crystal & space group & case & measured & method & remark & result \\
\hline
Ga$_{6}$P$_{5}$Sb & P3m1 & V$_{Ga}^{0}$ (site 5 of 6), 48-atom supercell & - & HSE06 & - & calculated largest spacing between adjacent energy levels near the Fermi level 0.428 eV; calculated energy gap between occupied and unoccupied states 0.000 eV \\
rutile-type ruthenia & - & Co$_{Ru}$, 25% Co substitution & - & r2SCAN & - & lattice parameter a 4.432 Å; c-axis lattice parameter 3.037 Å; average nearest-neighbor distance at the 6-coordinate dopant site 1.905 Å; volumetric strain based on volume per atom -4.324 % \\
TaPd & P4/mmm & (110) facet, 7.9 Å thick layer & - & MACE-MPA-0 (machine-learned potential) & - & surface energy σ 2.31 J/m2 \\
Ba3NiO4 & R-3c & - & - & DD-r2SCANH & - & calculated largest spacing between adjacent energy levels near the Fermi level 4.109 eV; calculated energy gap between occupied and unoccupied states 4.109 eV; maximum spin magnetic moment on a single atom 1.573 μB \\
lanthanum orthoantimonate (LaSbO$_{4}$) & C2/c & P$_{O}$ (4-fold site), substitution level 1/16 & - & HISS & - & calculated energy gap between occupied and unoccupied states 2.011 eV; total spin moment per cell 1 μB; maximum spin magnetic moment on a single atom 0.490 μB \\
RbIn$_{4}$ & I4/mmm & V$_{In}^{0}$ (4-fold site), 25-atom supercell & - & r2SCAN & - & electronic DOS in a window of about ±0.4 eV centered on the Fermi energy 0.371 states/eV per atom \\
Pb$_{4}$SnSe$_{4}$Te & R$\bar{3}$m & (11$\bar{2}$0) facet, 4.3 Å thick layer & - & PBEsol & - & ionization potential 4.72 eV \\
YAu$_{3}$ & Pmmn & Zn$_{Au}$ (site 1 of 2), substitution level 1/24 & - & HSE06 & doubtful: it includes the strain energy of another functional's geometry & substitutional energy 0.29 eV \\
ZrV2O7 & Pa-3 & Ti substituting for Zr, 1 in 4 & undoped ZrV2O7 (Pa-3): optical gap 2.05 eV (ceramic, 298 K, UV-vis absorption) & HSE06 & - & calculated largest spacing between adjacent energy levels near the Fermi level 3.772 eV; calculated energy gap between occupied and unoccupied states 3.772 eV \\
PtCuAl & P$\bar{3}$m1 & (11$\bar{2}$0) facet, 8.5 Å thick layer & - & vdW-DF2 & - & electronic DOS in a window of about ±0.2 eV centered on the Fermi energy 0.358 states/eV per atom \\
NbSnSe$_{4}$ & C2/m & two-dimensional crystal, layer count 1 & - & rev-vdW-DF2 & - & electronic DOS in a window of about ±0.2 eV centered on the Fermi energy 0.452 states/eV per atom \\
CaLa$_{2}$O$_{2}$ & - & (101) slab, thickness ≈ 12 Å, indices referred to the ordered cell & - & PBEsol & - & calculated VBM–CBM gap 0.00 eV \\
CaH$_{12}$O$_{6}$Cl$_{2}$ & P321 & H$_{i}^{0}$, 42-atom supercell & - & LDA & doubtful: the cell's symmetry or starting geometry may have kept it from a lower structure & total spin moment per cell 0.000 μB; maximum spin magnetic moment on a single atom 0.000 μB \\
MnFeBr$_{4}$ & R$\bar{3}$m & S$_{Br}$ (next to 3 Mn), substitution level 1/16 & - & r2SCAN+rVV10 & - & lattice parameter a 3.747 Å; c-axis lattice parameter 37.40 Å; average nearest-neighbor distance at the 3-coordinate dopant site 2.396 Å; volumetric strain based on volume per atom -1.355 % \\
KGdTe$_{2}$ & R$\bar{3}$m & (11$\bar{2}$0) facet, 8.9 Å thick layer & - & r2SCAN & - & surface energy σ 0.49 J/m2 \\
α-PbO2-type SnO2 & Pbcn & (110) surface, 11.0 Å film & - & r2SCAN+D3(BJ)-ATM & - & surface energy σ 1.65 J/m2 \\